Computed values

one Cl atom on unsupported defective graphene (single C vacancy) by rev-vdW-DF2 on r²SCAN+rVV10 geometries (remark: r2SCAN+rVV10 missed the one such barrier measured; partly strain, at r2SCAN+rVV10's lattice constant) → ΔE_TS (permeation, pristine-sheet adatom reference) 2.02 eV
Al3Sc (Pm-3m, cubic), L12 phase, under P = 4 GPa, tensile loading along [111], remaining stress components relaxed, stress and strain referred to the hydrostatically compressed state by DFT-r2SCAN (remark: past the first instability in r2SCAN) → lateral strain normal to both the tensile axis and [1-10] at 17.5% elongation -1.6 %, lateral strain normal to both the tensile axis and [1-10] at 20% elongation -1.7 %, lateral strain normal to both the tensile axis and [1-10] at 22.5% elongation -1.8 %, lateral strain normal to both the tensile axis and [1-10] at 25% elongation -2.0 %, lateral strain normal to both the tensile axis and [1-10] at 27.5% elongation -2.0 %, lateral strain normal to both the tensile axis and [1-10] at 30% elongation -2.0 %
hydroxylated monoclinic HfO2(001), with 7.6 bridging OH per nm², surface Hf atom (bonded to 6 O, and to F of the adsorbate; 1.0 Å below the adsorbate-free surface's top heavy atom; Hf-O 2.06 to 2.27 Å, Hf-adsorbate F 1.99 Å; one of 2 alike) beside reacted NF3 (split into NO (with O from the slab, on O) and 3 × F (on Hf)), coverage 0.95 per nm² by r²SCAN on r²SCAN+rVV10 geometries (remark: other products may be lower) → ground-state QTAIM charge of Hf 2.70 e, Bader charge of Hf with the core hole (hole charge included) 2.86 e
bare NiSi (010) substrate (Pnma axes, b < a, c), C atom (bonded to 3 H and C; one of 2 alike) of intact adsorbed AlMe2(OiPr), adsorbate coverage of 0.44 per nm² by r²SCAN ΔSCF on r²SCAN+rVV10 geometries (remark: its lab check passed, but had no case like this; the thin slab distorts; the surface is metastable, as it has a lower form; at best metastable, as a reacted form is lower) → C 1s core-level binding energy (CLBE, Fermi-level reference, aligned to one measured peak) 285.05 eV
Sn-doped diamond (Fd-3m) with [Sn] = 2.8×10²¹ cm⁻³ (1.56 at.% on C sites), non-SOC calculation, ordered array of neutral impurities, host at its undoped r2SCAN lattice constants by DFT-r2SCAN (remark: not checked against measurements) → Ω_cell × rms electron–dopant matrix element M_kk′ for k and k′ 0.88 Å⁻¹ apart at 0.00 eV from the band edge 23 eV Å³
amorphous SiO2 carrying 2.1 O-bound trimethylsilyl groups and 2.1 OH on each square nanometer, etch step (*O)3Si(OH) + HF(g) + NH3(g) → (*O)2SiF(OH) + *OH + NH3(g) (HF breaking the Si-O back bond, with NH3 as the proton's relay), reaction site: Si, initial bonds to O: 1.60, 1.61, 1.62 and 1.65 Å, bond broken: 1.61 Å, cell area: 1.45 nm² by HSE06-D3(BJ)//r²SCAN+rVV10 (remark: r2SCAN+rVV10 missed its lab check on barriers; a lower path may exist; one patch of a glass that a learned potential made; one site of one small amorphous model) → TS energy relative to isolated reactants 0.27 eV, reverse activation barrier measured from an intermediate state 0.14 eV
AlN, N–N complex (N_i–N_i), charge +1, spin 1/2, about C1 symmetry, nucleus: N with 2 N at 1.34 to 1.39 Å and 1 Al at 1.78 Å, part of the defect, 1.34 Å from the atom with the most spin by DFT-HSE06 → p-projected spin magnetization within the atom's PAW sphere 0.225 electrons
SiCl4* → SiCl3* + Cl* on Br-precovered, Si-terminated tetragonal MoSi2(112) (6.5 Br/nm²), slab cell with a surface area of 1.24 nm² by harmonic transition-state theory on RPBE//rev-vdW-DF2 (remark: the surface itself rearranges; the layer has a lower arrangement that the search missed; the layer rearranges into a higher form than its reference, and a lower one may exist; may be too fast, as any rise to the separated fragments isn't counted; the reactant is unbound in this method, so this means little) → log10 k_f(200 °C) in s⁻¹ -24.1, log10 k_f(300 °C) in s⁻¹ -17.9, log10 k_f(400 °C) in s⁻¹ -13.5
clean anatase TiO2(101), O atom (in C9H21O3Ti; bonded to C and Ti) of the adsorbed product of the step Ti(OiPr)4 → Ti(OiPr)3* + OiPr*, adsorbate coverage of 0.86 per nm² by r²SCAN+rVV10 (remark: the product may have lower forms) → oxygen–carbon bond length 1.41 Å, oxygen–titanium bond length 1.77 Å, vertical position with respect to the top non-H surface atom prior to adsorption 2.9 Å
Pt(111) (clean surface), ordered monolayer of the sulfonic acid C12H26O3S (R-SO3H → RSO3* + ½ H2, R = dodecyl) by optB88-vdW on rev-vdW-DF2 geometries (remark: this kind of calculation missed its lab check; at one density or more, includes a rearrangement of the surface) → packing density with the lowest energy per molecule among 3.75, 4.28 and 5 3.75 molecules/nm²
2-atom rhenium cluster on the (0001) surface of cobalt, lowest-energy 2D structure, lying flat by RPBE → shortest Re-Re internuclear distance in the cluster 2.30 Å, minimum distance to surface Co atoms 2.29 Å, Σq_Bader over the cluster atoms -0.02 e, net spin magnetisation of the cluster by Hirshfeld partitioning 0.4 Bohr magnetons, E_adh, frozen free-cluster reference (positive = bound) 6.35 eV
bare NbN(100), recoil ejection of Nb from the surface, kick along the outward normal to the Nb atom, which has 5 Nb-N bonds to the surface and lies 0.35 Å below the highest atom, 0.78 nm² cell at 0 K by r²SCAN molecular dynamics (remark: not checked against measurements) → estimated outward translational energy of the desorbed Nb atom after a recoil of 12.69 eV 3.67 eV
hexagonal La2O3, Hf–vacancy complex (HfLa–VO), charge 0, spin 1/2, on the O site with 4 La at a mean 2.39 Å, about Cs symmetry, nucleus: La with 7 O at 2.36 to 2.70 Å, 3.76 Å from the atom with the most spin by PBEsol on HSE06 geometries (remark: hardly checked against measurements for such a metal; this charge is never the stable one; the orbital term is left out, and may be large; the isotropic part lacks core polarization) → A_iso(¹³⁹La) 13.7 MHz, anisotropic ¹³⁹La hyperfine coupling constant b (A∥ = a + 2b) 1.75 MHz
SiH(SiH3)F-SiH3 + HO2⁻ reaction in water (Si–Si bond oxidation, silicon cluster model), extra explicit H2O: 3, etchant: 1 mol/L, path: alternative to lowest found, mechanism: multistep oxidation by DLPNO-CCSD(T)/CBS//B3LYP-D4 plus ωB97M-V/SMD solvation (remark: this method missed its lab check; rough, as a constrained structure stands in for a saddle) → Gibbs free energy of activation ΔG‡ at 25 °C for the greatest climb from the reactants or any previously reached minimum 33.6 kJ mol⁻¹
CH3OH* + F* → CH3O* + HF* on Ir(211) (12.8 F/nm² precoverage), slab cell with a surface area of 1.09 nm² by r²SCAN+rVV10//rev-vdW-DF2 (remark: the same calculation in rev-vdW-DF2 missed its lab check on clean surfaces' barriers; the layer rearranges into a higher form than its reference, and a lower one may exist) → energy barrier measured from the isolated adsorbed reactants 0.01 eV
Li/Al co-doped rocksalt ZnO with 16.7% Li and 16.7% Al on the cation sites, fully relaxed, single Zn32Li8Al8O48 SQS by r²SCAN+rVV10 (remark: not checked against measurements) → a lattice parameter 4.180 Å